Relaxed structures from a DFT study of an O vacancy near the interface of Hf0.5Zr0.5O2/SiO2 on Si(001)

They can include metastable forms and reference structures, such as a clean host or a free molecule. Learned potentials proposed many of the starting structures, and made any amorphous part.

A periodic cell (H4Hf17O129Si122Zr16, charge -1, net moment 1 μB), relaxed in HSE06:
288
Lattice="10.8885 0 0 0 10.8885 0 1.0861 -0.355 38.0228" pbc="T T T"
O 2.86 2.709 0.131
O 8.325 8.094 0.205
Si 4.036 3.831 0.303
Si 9.47 9.244 0.297
Si 1.611 1.701 0.423
Si 2.02 7.036 0.404
Si 4.112 9.372 0.448
Si 7.217 6.95 0.522
Si 7.514 1.78 0.615
Si 9.179 3.552 0.641
Si 2.837 0.038 1.637
Si 0.251 8.128 1.566
Si 8.491 -0.003 1.74
Si 5.673 2.769 1.676
Si 3.037 5.443 1.737
Si 8.317 5.369 1.824
Si 5.642 8.174 1.758
Si 0.115 2.737 1.854
Si 4.271 1.371 2.998
Si 9.79 6.782 3.019
Si 1.531 9.523 3.014
Si 1.561 4.141 3.079
Si 4.347 6.79 3.145
Si 7.036 9.556 3.066
Si 9.792 1.281 3.207
Si 6.921 4.097 3.177
Si 5.631 0.018 4.389
Si 2.927 2.732 4.384
Si 8.351 2.698 4.432
Si 0.218 5.477 4.447
Si 2.915 8.183 4.385
Si 8.408 8.156 4.379
Si 5.645 5.461 4.548
Si 0.262 10.827 4.503
Si 1.606 1.369 5.794
Si 6.982 1.362 5.779
Si 4.246 4.077 5.807
Si 9.726 4.085 5.772
Si 1.569 6.843 5.78
Si 7.058 6.834 5.812
Si 4.281 9.539 5.763
Si 9.735 9.493 5.8
Si 2.951 0.016 7.15
Si 8.361 -0.001 7.097
Si 0.208 2.728 7.117
Si 5.634 2.725 7.124
Si 2.908 5.475 7.121
Si 5.657 8.192 7.125
Si 8.392 5.446 7.153
Si 0.206 8.156 7.152
Si 4.308 1.382 8.511
Si 9.707 1.369 8.46
Si 1.552 4.123 8.47
Si 6.989 4.085 8.48
Si 4.285 6.817 8.477
Si 9.738 6.812 8.522
Si 1.566 9.531 8.485
Si 7.023 9.553 8.482
Si 5.69 0.027 9.839
Si 11.047 -0.013 9.795
Si 8.337 2.717 9.822
Si 2.945 2.797 9.8
Si 5.639 5.453 9.83
Si 2.947 8.189 9.832
Si 8.359 8.186 9.844
Si 11.093 5.451 9.855
Si 1.548 1.396 11.032
Si 4.303 4.117 11.238
Si 9.667 4.105 11.158
Si 1.577 6.832 11.188
Si 6.976 6.83 11.186
Si 4.353 9.54 11.172
Si 9.693 9.551 11.23
Si 7.015 1.37 11.254
Si 2.968 0.111 12.341
Si 11.038 2.672 12.375
Si 8.331 5.488 12.529
Si 11.095 8.19 12.533
Si 5.663 2.746 12.611
Si 2.957 5.529 12.569
Si 5.67 8.182 12.601
Si 8.316 -0.027 12.653
Si 1.499 4.062 13.652
Si 1.663 9.634 13.673
Si 4.258 1.341 13.885
Si 9.758 1.357 13.876
Si 9.71 6.849 13.898
Si 7 4.147 13.97
Si 4.242 6.924 14.028
Si 6.988 9.495 14.112
Si 2.591 2.546 15.007
Si 10.908 5.203 15.015
Si 0.543 0.218 15.068
Si 8.7 3.003 15.141
Si 3.268 8.805 15.148
Si 5.077 10.422 15.173
Si 5.852 5.77 15.287
Si 8.217 7.876 15.437
O 1.549 1.41 15.563
O 9.816 4.112 15.635
O 7.046 6.786 15.738
H 0.792 5.825 16.113
O 3.003 3.402 16.337
O 11.141 10.251 16.447
O 8.125 2.263 16.487
H 5.348 -0.05 16.581
O 2.477 8.708 16.624
O 5.185 5.36 16.721
O 8.853 8.135 16.952
Si 1.236 9.395 17.421
Si 2.545 3.468 17.878
Si 7.877 2.737 18.006
O 6.453 3.506 18.041
O 1.051 4.113 18.044
O 9.976 5.979 18.028
Si 5.315 4.647 18.148
O 11.215 8.271 18.137
Si 9.763 7.573 18.176
O 2.517 1.973 18.455
O 9.224 3.53 18.467
O 3.804 4.221 18.6
Si 10.479 4.561 18.632
O 1.833 10.335 18.593
O 7.628 1.476 18.962
O 5.903 5.6 19.327
Si 1.927 0.832 19.396
O 9.083 7.87 19.654
O 11.332 1.336 19.887
O 6.636 10.197 20.084
O 10.701 4.739 20.219
Si 7.513 0.656 20.331
O 9.064 0.305 20.734
O 2.857 0.661 20.697
Si 6.353 5.259 20.848
O 7.808 4.626 21.119
Si 10.391 1.092 21.159
Si 9.252 8.064 21.256
Hf 6.023 8.865 21.381
O 5.254 4.221 21.484
O 6.946 1.454 21.614
O 6.338 6.732 21.554
O 10.38 9.052 21.716
Zr 9.708 4.547 21.849
O 3.298 5.903 21.759
O 4.152 8.387 21.892
O 10 2.446 22.047
O 9.383 6.65 22.086
O 7.899 8.581 22.065
O 2.782 3.296 22.167
Si 3.869 4.474 22.239
O 1.59 7.798 22.252
O 11.253 0.402 22.362
Si 3.075 7.336 22.455
Hf 2.848 1.158 22.585
O 5.729 10.165 22.841
O 11.274 4.857 23.21
Zr 0.729 9.307 23.221
O 2.655 10.1 23.332
Zr 7.593 6.747 23.378
Hf 6.591 1.099 23.529
O 4.582 1.628 23.51
O 1.53 1.97 23.821
O 6.407 5.161 23.821
O 3.851 4.654 23.902
O 8.828 4.967 23.92
Hf 10.418 1.648 24.081
O 3.404 7.359 24.127
O 8.349 1.978 24.239
Hf 1.864 3.935 24.255
O 5.935 7.757 24.252
Zr 4.446 9.438 24.301
O 10.641 -0.192 24.807
Zr 10.438 6.077 24.781
O 8.793 7.509 24.837
O 11.502 7.908 24.774
Zr 7.415 3.757 25.029
Hf 5.049 6.026 25.054
O 6.209 -0.148 25.252
O 3.629 0.232 25.377
O 10.982 3.161 25.367
O 1.414 5.564 25.509
Zr 4.54 2.178 25.604
O 2.729 3.048 25.924
O 5.542 4.017 26.031
Hf 2.184 7.385 26.125
O 3.788 8.791 26.247
O 6.808 6.154 26.309
O 3.775 6.078 26.593
O 9.794 5.95 26.652
O 8.599 9.756 26.714
Hf 8.358 7.561 26.837
Hf 10.523 10.439 26.87
O 1.497 0.786 27.025
O 7.894 3.57 26.979
O 1.311 9.158 27.007
O 9.981 1.47 27.109
Hf 0.967 2.713 27.211
Zr 3.066 10.489 27.158
Zr 6.703 10.48 27.166
O 4.891 1.114 27.366
O 6.616 8.518 27.612
Zr 6.535 4.888 27.917
O 1.904 6.878 28.15
O 9.991 7.872 28.104
O 10.409 3.901 28.277
O 7.34 1.073 28.355
O 2.283 3.705 28.412
Hf 8.916 2.483 28.462
O 4.91 3.739 28.577
Zr 3.346 5.437 28.564
O 8.035 6.136 28.611
Hf 9.971 5.83 28.837
O 5.206 6.316 28.934
O 10.579 10.323 28.954
Zr 11.667 8.498 29.117
Zr 5.646 2.027 29.193
O 2.623 9.699 29.155
O 5.322 10.174 29.197
O 0.926 1.845 29.487
O 7.327 3.463 29.477
Hf 5.855 8.144 29.466
O 3.855 1.431 29.946
O 11.058 6.887 30.223
Hf 2.397 2.889 30.306
O 9.262 1.857 30.368
O 2.909 5.042 30.456
O 7.462 8.19 30.487
Hf 3.74 10.313 30.578
Zr 10.886 0.458 30.694
O 9.585 4.62 30.833
O 4.584 8.493 31.018
O 11.62 9.321 31.037
O 5.878 2.503 31.317
Zr 7.949 3.219 31.503
O 2.039 0.805 31.64
O 1.095 3.626 31.744
Si 10.62 4.442 32.049
Si 7.748 8.392 32.059
O 3.535 3.323 32.157
O 7.12 4.933 32.175
O 2.451 7.181 32.324
Hf 11.161 7.807 32.283
O 9.905 0.164 32.432
O 9.184 7.803 32.367
O 7.511 9.95 32.397
Si 4.878 2.565 32.604
Zr 2.551 5.143 32.561
O 7.792 1.696 32.741
O 11.28 5.751 32.712
O 3.262 9.801 32.735
O 4.331 1.064 32.941
O 6.539 7.586 32.878
Si 8.423 0.251 33.05
Si 2.809 0.439 33.045
O 4.784 5.93 33.051
Hf 4.099 7.917 33.066
O 9.804 3.55 33.164
Si 6.431 5.93 33.207
O 5.462 3.284 33.941
O 11.22 8.689 34.049
O 1.983 0.755 34.358
O 2.484 5.217 34.511
O 7.232 5.818 34.614
O 8.248 0.046 34.66
Si 10.02 3.399 34.829
O 3.449 7.618 34.911
O 11.545 2.837 35.154
O 8.824 2.469 35.341
O 3.512 2.509 35.398
O 9.667 4.873 35.372
O 9.302 7.427 35.355
Si 1.992 1.906 35.522
Si 5.132 2.779 35.479
Si 10.785 8.119 35.489
O 6.22 1.56 35.623
Si 8.526 6.027 35.592
Si 2.484 6.457 35.554
Si 7.828 1.227 35.682
O 11.864 6.969 35.832
O 5.447 3.789 36.712
O 10.832 9.202 36.717
O 1.91 1.212 36.976
O 2.912 5.892 37.007
O 7.901 5.965 37.081
O 8.17 0.785 37.178
H 10.717 3.602 37.315
H 5.839 9.587 37.254
O 4.109 7.892 37.985

A periodic cell (H8Hf34O259Si244Zr32, charge +2), relaxed in HSE06:
577
Lattice="10.8885 10.8885 0 -10.8885 10.8885 0 1.0861 -0.355 38.0228" pbc="T T T"
O -8.033 13.61 0.143
O 2.857 13.606 0.122
O -2.566 8.096 0.214
O -2.564 18.991 0.192
Si -1.43 9.254 0.306
Si -6.862 14.738 0.305
Si 4.033 14.729 0.287
Si -1.423 20.145 0.27
Si 1.6 1.724 0.435
Si 2.01 7.05 0.397
Si -6.782 9.378 0.431
Si 4.108 9.38 0.434
Si 1.606 12.6 0.409
Si 2.01 17.934 0.392
Si -3.682 6.958 0.527
Si -3.675 17.849 0.504
Si -1.712 3.565 0.624
Si -3.381 12.685 0.618
Si 7.509 12.671 0.588
Si -1.708 14.456 0.629
Si 0.247 8.141 1.571
Si -8.054 10.937 1.627
Si 2.835 10.937 1.628
Si 0.247 19.033 1.555
Si 3.027 5.457 1.736
Si 5.641 8.184 1.748
Si -2.409 10.898 1.742
Si 8.487 10.895 1.724
Si -5.22 13.674 1.68
Si 5.673 13.662 1.662
Si 3.033 16.339 1.724
Si -2.57 5.375 1.82
Si -5.254 8.189 1.757
Si 0.113 13.64 1.846
Si -2.569 16.271 1.812
Si 0.104 2.762 1.861
Si -1.099 6.788 3.014
Si -9.357 9.534 3.003
Si 1.533 9.535 3.01
Si -6.619 12.266 2.989
Si 4.273 12.265 2.985
Si -1.097 17.683 3.005
Si 1.556 4.157 3.079
Si -6.544 6.795 3.133
Si 4.348 6.801 3.135
Si -3.859 9.565 3.064
Si 7.036 9.565 3.052
Si 1.563 15.038 3.069
Si -1.101 1.29 3.196
Si -3.965 4.1 3.165
Si -1.094 12.181 3.198
Si -3.961 15.001 3.169
Si -2.537 2.705 4.44
Si -7.974 8.19 4.386
Si -2.482 8.163 4.381
Si 2.918 8.193 4.393
Si -5.26 10.917 4.392
Si 5.635 10.916 4.387
Si -7.961 13.629 4.384
Si -2.534 13.599 4.439
Si 2.933 13.628 4.383
Si 0.22 16.376 4.441
Si -2.479 19.055 4.376
Si -5.241 5.466 4.541
Si 0.216 5.488 4.454
Si -10.627 10.839 4.498
Si 0.262 10.838 4.505
Si -5.241 16.36 4.546
Si -1.157 4.092 5.778
Si 4.251 4.085 5.804
Si -3.83 6.836 5.81
Si 1.571 6.849 5.785
Si 7.061 6.842 5.808
Si -6.605 9.545 5.763
Si -1.151 9.5 5.799
Si 4.29 9.548 5.764
Si -9.282 12.264 5.791
Si -3.904 12.256 5.78
Si 1.611 12.264 5.793
Si 6.985 12.254 5.782
Si -1.153 14.985 5.773
Si 4.255 14.973 5.807
Si 1.571 17.737 5.779
Si -1.148 20.392 5.795
Si 0.216 2.733 7.135
Si 2.913 5.477 7.138
Si -5.227 8.197 7.138
Si 5.667 8.2 7.14
Si -2.525 10.891 7.114
Si 8.371 10.894 7.113
Si -5.251 13.623 7.136
Si 0.217 13.625 7.131
Si 5.643 13.623 7.142
Si 2.915 16.37 7.134
Si -2.493 5.453 7.169
Si 0.209 8.163 7.167
Si -7.935 10.912 7.16
Si 2.958 10.913 7.163
Si -2.491 16.345 7.164
Si 0.212 19.055 7.162
Si -1.17 1.372 8.478
Si -3.886 4.091 8.501
Si 1.562 4.122 8.491
Si -6.592 6.82 8.492
Si -1.143 6.814 8.54
Si 4.297 6.819 8.488
Si -9.316 9.54 8.498
Si 1.574 9.536 8.495
Si -3.864 9.555 8.501
Si 7.037 9.557 8.498
Si -6.574 12.274 8.521
Si -1.173 12.26 8.469
Si 4.319 12.277 8.526
Si -3.892 14.98 8.489
Si 1.563 15.018 8.485
Si -1.14 17.708 8.532
Si 2.957 2.792 9.836
Si 0.17 10.878 9.817
Si 11.061 10.882 9.83
Si -2.545 13.608 9.842
Si 2.958 13.692 9.83
Si -2.533 2.723 9.859
Si -5.237 5.46 9.862
Si 0.215 5.452 9.887
Si 5.651 5.457 9.856
Si -7.934 8.196 9.857
Si -2.525 8.187 9.877
Si 2.957 8.191 9.855
Si 8.376 8.191 9.876
Si -5.196 10.921 9.87
Si 5.708 10.924 9.865
Si 0.215 16.349 9.88
Si 1.561 12.285 11.05
Si 1.565 1.393 11.077
Si -1.198 4.103 11.204
Si -3.903 6.831 11.225
Si 1.59 6.832 11.215
Si 6.993 6.83 11.208
Si -6.535 9.546 11.204
Si 4.37 9.543 11.185
Si -1.212 14.995 11.171
Si 1.587 17.729 11.216
Si 4.318 4.117 11.265
Si -1.184 9.553 11.254
Si 9.712 9.554 11.265
Si -3.863 12.262 11.279
Si 7.033 12.263 11.287
Si 4.318 15.013 11.27
Si 0.185 2.675 12.439
Si -7.922 10.987 12.409
Si 2.987 11.002 12.363
Si 0.158 13.561 12.394
Si -2.546 5.487 12.581
Si 2.972 5.528 12.602
Si -5.211 8.194 12.642
Si 0.22 8.191 12.563
Si 5.695 8.191 12.626
Si -2.547 16.371 12.563
Si 2.968 16.429 12.603
Si 0.226 19.081 12.581
Si -2.559 10.866 12.685
Si 8.339 10.869 12.697
Si -5.207 13.637 12.653
Si 5.683 13.64 12.653
Si 1.538 4.067 13.719
Si 1.685 9.634 13.686
Si 1.509 14.95 13.658
Si -9.221 9.623 13.761
Si -1.155 6.85 13.936
Si -6.606 12.226 13.924
Si -1.111 12.244 13.9
Si 4.279 12.224 13.91
Si 9.793 12.233 13.927
Si -1.161 17.725 13.923
Si -3.875 4.143 14.029
Si 4.273 6.922 14.04
Si -3.869 15.033 14.016
Si -6.645 6.944 14.068
Si -3.883 9.504 14.147
Si 7.009 9.499 14.144
Si 2.606 13.439 15.013
Si 0.045 16.083 15.041
Si 2.634 2.541 15.073
Si 0.043 5.208 15.067
Si 0.571 11.108 15.086
Si 0.566 0.216 15.172
Si -2.154 2.993 15.184
Si -7.6 8.818 15.238
Si 3.288 8.787 15.152
Si -5.781 10.434 15.229
Si 5.094 10.42 15.209
Si -2.161 13.883 15.185
Si -5.03 5.792 15.319
Si 5.875 5.779 15.328
Si -2.65 7.881 15.473
Si 8.245 7.871 15.463
O 1.571 1.424 15.61
O 1.564 12.31 15.586
O -1.049 4.114 15.68
O -1.04 14.991 15.67
O -3.82 6.79 15.761
O 7.072 6.79 15.785
H 0.843 16.706 16.12
H 0.81 5.838 16.165
O 3.031 14.344 16.307
O 3.072 3.327 16.431
O 0.274 10.224 16.444
O -2.728 13.137 16.529
O 8.199 13.107 16.527
O 2.478 8.638 16.606
H 5.356 10.836 16.617
H -5.498 10.863 16.629
O 0.329 21.196 16.592
O -8.358 8.748 16.73
O 5.183 5.381 16.752
O 5.163 16.332 16.756
O -2.022 8.131 16.991
O -1.966 19.029 16.953
Si 1.257 9.353 17.404
Si 1.305 20.322 17.561
Si 2.589 14.354 17.854
O 6.489 14.443 17.927
Si 2.583 3.431 17.962
O -0.9 5.963 18.045
Si -2.996 13.636 18.038
Si 7.884 13.634 18.013
O -4.416 14.411 18.036
O -0.83 16.864 17.991
O 1.068 4.06 18.053
O 1.088 14.964 18.065
Si 5.335 15.546 18.138
Si 5.328 4.656 18.173
Si -1.103 7.559 18.201
O 0.348 8.253 18.156
Si -1.073 18.452 18.182
O 0.362 19.188 18.228
O 2.616 12.829 18.347
O -1.66 3.52 18.526
O 1.896 10.299 18.543
O -1.646 14.432 18.496
O 2.585 1.976 18.639
Si -0.383 4.541 18.631
O 3.838 15.096 18.608
Si -0.371 15.446 18.624
O 3.823 4.241 18.653
O -8.954 10.329 18.763
O -3.268 12.401 19.023
O 7.514 12.431 19.006
Si 2.019 11.703 19.296
O -4.935 5.55 19.352
O 5.933 5.596 19.355
Si -8.884 11.717 19.589
O -1.82 18.666 19.641
O -1.766 7.867 19.69
O 0.556 12.25 19.801
O 0.486 1.295 19.993
O -4.15 10.141 20.062
O 6.607 10.2 20.104
O -0.126 4.752 20.214
O -0.161 15.655 20.215
Si -3.273 11.495 20.339
Si 7.465 11.56 20.342
O -1.688 11.17 20.621
O 2.957 11.526 20.589
O 9.023 11.234 20.684
Si -4.503 5.243 20.871
O -8.011 11.597 20.945
Si -4.521 16.131 20.872
Si -0.384 11.981 21.065
Si -0.543 1.086 21.188
O -3.063 15.499 21.152
Si -1.597 18.896 21.229
O -3.037 4.691 21.254
Si -1.627 8.093 21.284
Hf 6.075 8.829 21.388
Hf -4.876 8.882 21.36
O -5.622 15.111 21.524
O -4.575 6.719 21.564
O 6.352 6.716 21.579
O 5.326 15.08 21.551
O -0.447 19.89 21.594
O -3.778 12.181 21.702
O 6.913 12.319 21.669
O 3.318 16.725 21.723
O 3.333 5.918 21.771
O -0.542 9.104 21.795
Zr -1.153 15.413 21.824
Zr -1.069 4.548 21.852
O -6.739 8.34 21.921
O 4.205 8.409 22.018
O 7.953 8.543 22.047
O -0.774 13.32 21.963
O -0.876 2.471 22.055
O -1.452 6.682 22.122
O -3.018 8.578 22.074
O -1.465 17.506 22.118
O 2.829 14.144 22.166
Si 3.908 15.32 22.245
O 1.578 18.626 22.211
O 2.842 3.282 22.306
Si 3.899 4.496 22.305
O 1.601 7.802 22.258
O 0.539 11.308 22.255
Si 3.053 18.156 22.403
O 0.121 0.321 22.456
Si 3.086 7.337 22.484
Hf 2.767 11.993 22.466
O -5.476 10.36 22.617
Hf -7.734 12.046 22.842
O 5.897 10.093 22.905
O 0.455 4.876 23.235
Zr 0.763 9.331 23.23
O 0.398 15.692 23.219
Zr 0.711 20.153 23.179
Zr -3.258 6.67 23.308
O 2.678 10.088 23.295
O -8.292 10.057 23.355
Zr -3.262 17.611 23.388
Hf 6.52 11.946 23.547
O 4.496 12.278 23.473
Hf -4.334 11.841 23.583
O -6.005 12.9 23.652
O 1.586 1.878 23.82
O -4.426 16.013 23.834
O -1.968 4.946 23.91
O 1.595 12.852 23.854
O 3.91 15.521 23.913
O 3.824 4.754 23.951
Hf -0.428 12.585 24.023
O -2.033 15.829 23.986
Hf -0.428 1.546 24.076
O -4.39 5.109 24.088
O -4.978 7.713 24.073
O -2.474 12.97 24.061
O 3.376 18.157 24.076
O 3.384 7.388 24.167
Zr -6.456 9.328 24.182
O 8.386 12.819 24.246
Hf 1.89 3.877 24.293
O 5.96 7.724 24.259
Zr 4.465 9.388 24.282
Hf 1.879 14.82 24.259
O 0.623 18.737 24.732
Zr -0.406 6.115 24.78
O -2.185 7.465 24.827
O 0.614 7.937 24.808
O -0.188 10.75 24.762
Zr -0.449 16.934 24.807
O -4.619 10.203 24.91
O 10.627 10.62 24.86
O -2.092 18.371 24.87
O 6.046 13.503 24.973
Zr -3.379 14.594 25.046
Hf 5.02 17.025 24.978
Zr -3.17 3.721 25.06
Hf 5.096 6.018 25.073
O -7.138 11.258 25.208
O 6.087 10.698 25.314
O 0.088 3.109 25.363
O 3.482 10.957 25.432
O 0.118 14.022 25.378
O 1.423 16.408 25.523
O 1.396 5.559 25.56
O -4.313 12.592 25.62
Zr 4.249 12.762 25.583
O -5.281 14.952 25.911
O 2.714 3.014 25.997
O 2.735 13.954 25.977
Hf 2.22 7.38 26.121
O -7.169 8.762 26.082
Zr -6.286 13.128 26.055
Hf 2.16 18.229 26.093
O 3.868 8.72 26.306
O 6.818 6.123 26.354
O -4.233 6.197 26.441
O -1.194 5.93 26.615
O 3.779 6.033 26.602
O -2.168 9.741 26.559
O 3.822 16.914 26.55
O -1.059 16.827 26.683
Hf -2.543 7.63 26.836
O 8.526 9.756 26.757
Hf -0.236 10.467 26.844
Zr -3.999 10.635 26.774
Hf 8.349 7.513 26.874
Hf 10.458 10.395 26.896
O 1.443 0.747 26.968
Zr -7.867 10.443 26.995
O -2.873 14.546 26.963
O 7.73 14.557 27.026
O 1.255 19.986 26.97
O 1.387 9.132 27.055
O 1.601 11.656 27.131
O -0.867 12.349 27.122
Hf 0.912 2.66 27.239
Zr 6.623 10.419 27.21
O 9.9 12.334 27.151
Hf 0.976 13.574 27.272
Zr 3.165 10.341 27.352
O 4.775 12.007 27.398
O -6.074 11.551 27.47
O 6.612 8.442 27.629
O -4.29 8.798 27.641
Zr -4.372 15.643 27.9
O -0.862 7.866 28.026
O 1.944 17.745 28.12
O -0.907 18.755 28.133
O -0.545 3.886 28.248
Zr -4.297 5.162 28.158
O 1.888 6.862 28.167
O -5.898 14.135 28.151
O -3.527 11.927 28.261
O -0.472 14.768 28.312
O 4.967 14.763 28.283
O 2.232 3.688 28.422
O 7.204 11.989 28.383
Zr 3.24 5.413 28.526
Hf -1.986 13.344 28.468
Hf 8.844 13.38 28.484
O 2.308 14.584 28.459
Zr 3.371 16.341 28.579
O -2.874 16.956 28.625
O -2.778 6.303 28.71
Hf -0.871 5.835 28.814
O 5.003 9.947 28.87
O -0.352 10.318 28.923
Hf -0.935 16.694 28.866
O 5.173 6.105 28.953
O -5.688 6.485 28.988
O -8.085 9.66 28.971
O 10.6 10.29 28.972
Zr 5.596 13.079 29.111
Zr 0.837 19.365 29.077
Zr 0.717 8.515 29.151
O 2.459 9.754 29.306
Zr -5.224 12.592 29.316
Hf 5.749 7.998 29.4
O 0.875 1.838 29.473
Hf -5.092 8.421 29.512
O 0.898 12.734 29.507
O -3.617 14.274 29.47
O 7.298 14.44 29.505
O -5.452 10.476 29.836
O 3.9 12.328 29.934
O -7.162 12.338 29.956
O 0.159 6.868 30.212
O 0.221 17.776 30.202
Hf 2.348 2.885 30.335
O 9.21 12.752 30.344
O 2.934 4.999 30.442
O 7.349 8.23 30.408
O -1.662 12.724 30.364
Hf 2.364 13.76 30.351
O -3.51 8.221 30.522
O 3.025 15.881 30.468
Hf -7.328 10.339 30.646
Hf 3.721 10.334 30.61
Zr -0.052 11.343 30.698
Zr 10.862 11.34 30.687
O -1.327 4.627 30.818
O -1.347 15.528 30.83
O -6.467 8.486 31.006
O 4.583 8.528 30.997
O 0.927 20.23 30.982
O 0.566 9.316 31.063
O -5.073 13.386 31.33
O 5.823 13.488 31.276
Zr -2.987 14.11 31.5
Zr 7.914 14.141 31.536
O 2.035 11.702 31.621
O 1.966 0.837 31.7
O 1.06 14.584 31.714
O 1.052 3.646 31.753
Si 7.707 8.413 31.971
Si -0.31 4.459 32.051
Si -3.183 8.394 32.093
Si -0.314 15.372 32.054
O 3.48 3.324 32.189
O -3.793 4.97 32.184
O 3.458 14.167 32.222
O -3.808 15.817 32.156
Hf 0.285 18.726 32.245
O -1.703 18.78 32.203
O 2.421 7.189 32.303
Hf 0.208 7.805 32.326
O 7.434 9.961 32.344
O 2.414 18.062 32.332
O -1.766 7.742 32.371
O -3.348 9.95 32.436
O 9.84 11.009 32.377
O -0.981 11.121 32.465
Zr 2.518 5.149 32.565
Si -6.062 13.454 32.627
Si 4.85 13.456 32.591
Zr 2.526 16.043 32.575
O 0.354 5.758 32.726
O 3.214 9.803 32.709
O -3.131 12.594 32.736
O 7.736 12.577 32.705
O 0.335 16.684 32.717
O 6.548 7.58 32.829
O -7.707 9.814 32.799
O -4.418 7.611 32.898
O 4.342 11.921 32.88
O 4.763 5.951 33.044
Si 8.36 11.126 33.013
Si 2.799 11.339 33.038
O -6.62 11.962 32.983
Hf -6.824 7.935 33.063
Hf 4.066 7.917 33.061
Si -2.471 11.167 33.075
Si -8.14 11.345 33.108
O 4.738 16.818 33.058
O -1.14 3.562 33.154
Si -4.508 5.948 33.222
Si 6.414 5.94 33.191
O -1.108 14.454 33.159
O -5.462 14.185 33.948
O 5.456 14.158 33.924
O 0.294 19.591 34.014
O 0.272 8.713 34.06
O 1.979 11.661 34.346
O 1.918 0.775 34.411
O 2.461 5.236 34.505
O 2.442 16.102 34.514
O -3.706 5.839 34.627
O 8.207 10.929 34.625
O -3.674 16.713 34.596
O -2.655 10.966 34.68
Si -0.911 3.412 34.828
Si -0.889 14.304 34.827
O 3.411 7.639 34.898
O 3.415 18.508 34.904
O 0.636 13.733 35.146
O 0.619 2.875 35.157
O -2.092 13.388 35.347
O 8.791 13.351 35.319
O -1.619 18.336 35.319
O 3.476 2.536 35.414
O -1.275 4.883 35.367
O -1.626 7.44 35.367
O 3.499 13.408 35.383
O -1.233 15.783 35.364
Si 1.952 1.946 35.549
Si -0.145 8.132 35.504
Si 1.977 12.812 35.513
Si -5.787 13.688 35.489
Si 5.12 13.667 35.469
Si 2.447 17.354 35.548
Si -0.135 19.023 35.459
Si -2.407 6.041 35.599
Si 2.452 6.475 35.551
O 6.195 12.439 35.618
O -4.695 12.473 35.637
Si -2.381 16.931 35.574
Si -3.087 12.146 35.695
Si 7.802 12.104 35.664
O 0.941 6.978 35.816
O 0.939 17.871 35.809
O -0.076 9.214 36.727
O -5.466 14.705 36.717
O 5.442 14.683 36.696
O -0.08 20.106 36.69
O 1.871 1.258 37.004
O 2.883 5.912 37.001
O 1.901 12.113 36.966
O 2.873 16.791 37.002
O -3.017 5.975 37.093
O -3.001 16.872 37.065
H -5.052 9.591 37.239
H 5.834 9.595 37.239
O -2.739 11.698 37.187
O 8.164 11.666 37.157
H -0.163 3.631 37.308
H -0.167 14.505 37.305
O -6.781 7.893 37.975
O 4.104 7.9 37.977
